{"compound": "CuPdSi2O6", "space_group": "Pmna, No. 53", "method": "r2SCAN+U+rVV10", "bulk modulus [GPa]": 55}
{"compound": "KNaSbAsF10", "space_group": "P1, No. 1", "method": "hybrid DFT (HSE06)", "computed band gap [eV]": 4.7}